{"compound": "Li₂LaBiSe₃S", "space_group": "Pm, No. 6", "method": "LDA", "mixing enthalpy with respect to P2/m Li₂LaBiSe₄ and P2/m Li₂LaBiS₄ [meV per atom]": -4.151}